- orthorhombic Pb$_4$SeTe$_3$ in Cmmm, no. 65: DFT (r2SCAN) lowest zone-centre optic mode frequency (negative when imaginary) -28.28 1/cm
- orthorhombic osmium tetraphosphide in C222$_1$, no. 20, lattice parameters set to FeP$_4$ values: DFT (PBEsol) lowest zone-centre optic mode frequency (negative when imaginary) 135.4 1/cm